Task: estimate the r²SCAN+rVV10 result for a top Al atom (originally bonded to 2 O and 2 F) carrying 2 Cl (the surface has 2 F fewer) on amorphous Al$_2$O$_3$ with 7.2 F/nm² (1.11 nm² surface cell) (remark: a state may be metastable; one patch of a glass that a learned potential made; the surface is metastable, as it has a lower form).
Answer: Bader charge of the Al atom 2.53 e, total Bader charge of the ligands -1.65 e, outward displacement of the Al atom 0.47 Å, length of the Al atom's shortest bond to the surface 1.79 Å and number of the Al atom's remaining bonds to the surface 2